DFT results

## C12H10CrO6 (P2_1)
r2SCAN+rVV10 results
average electron effective mass: 16.00 m_e

## Tl2SrMnCl6 (R-3)
r2SCAN+U+rVV10 results
average electron effective mass: 0.86 m_e

## OsRuSb4 (P2/m)
DFT (r2SCAN) results
average electron effective mass: 0.74 m_e

## HfGaInCl6 (P312)
r2SCAN+rVV10 results
average electron effective mass: 2.60 m_e

## Rb3Sn2S2O8Cl3 (C2/m)
DFT (r2SCAN) results
average electron effective mass: 1.30 m_e

## (NH4)2CuBr4·2H2O (P4_2/mnm)
r2SCAN+rVV10 results
average electron effective mass: 34.00 m_e

## Mg2Sn2AsP3 (C2)
r2SCAN+rVV10 results
average electron effective mass: 0.17 m_e

## TaRb2Br4F2 (C2/m)
r2SCAN+rVV10 results
average electron effective mass: 16.00 m_e

## BaB2S4 (R-3c)
r2SCAN+rVV10 results
average electron effective mass: 2.30 m_e

## KTaH2Cl8 (P-1)
r2SCAN+rVV10 results
average electron effective mass: 5.20 m_e

## RuSc3Na4O8 (R-3m)
DFT (r2SCAN) results
average electron effective mass: 11.00 m_e

## Np2AgTl3S6 (C2/m)
r2SCAN+rVV10 results
average electron effective mass: 19.00 m_e

## BiMnO4 (Cmcm)
r2SCAN+U results
average electron effective mass: 2.30 m_e

## SnKH3 (P2_1/m)
DFT (r2SCAN) results
average electron effective mass: 0.74 m_e

## Cs2PoS2 (Cmc2_1)
r2SCAN+rVV10 results
average electron effective mass: 0.59 m_e

## MnZnCs2Cl6 (Fm-3m)
r2SCAN+U+rVV10 results
average electron effective mass: 0.34 m_e

## Hg2MgSe3 (Imm2)
r2SCAN+rVV10 results
average electron effective mass: 0.07 m_e

## Ag2NaRbBr4 (I222)
r2SCAN+rVV10 results
average electron effective mass: 0.53 m_e

## TiRb2Br4F2 (I4/mmm)
r2SCAN+rVV10 results
average electron effective mass: 2.80 m_e

## Fr2TlAsCl6 (Fm-3m)
r2SCAN+rVV10 results
average electron effective mass: 0.36 m_e

## CaSnCl6 (C2/m)
r2SCAN+rVV10 results
average electron effective mass: 0.74 m_e

## Ca2Bi10O17 (P1)
r2SCAN+rVV10 results
average electron effective mass: 1.70 m_e

## PtS6Br2 (P-1)
r2SCAN+rVV10 results
average electron effective mass: 1.20 m_e

## C4H6N14Ni (P-1)
r2SCAN+rVV10 results
average electron effective mass: 20.00 m_e

## UTlGeO5 (C2/c)
r2SCAN+U results
average electron effective mass: 3.40 m_e

## AcFrSe2 (R-3m)
r2SCAN+rVV10 results
average electron effective mass: 0.51 m_e

## C12H15BrN2O2 (P21/m)
r2SCAN+rVV10 results
average electron effective mass: 11.00 m_e

## K3La2AcTe6 (C2/m)
r2SCAN+rVV10 results
average electron effective mass: 0.56 m_e

## La2CN3Br (Cmmm)
DFT (r2SCAN) results
average electron effective mass: 0.97 m_e

## AlLaBa2S5 (Cmc2_1)
r2SCAN+rVV10 results
average electron effective mass: 0.56 m_e

## BaZnBe2O4 (P-62c)
DFT (r2SCAN) results
average electron effective mass: 0.59 m_e

## Sr4GeBr4 (C2/m)
r2SCAN+rVV10 results
average electron effective mass: 0.48 m_e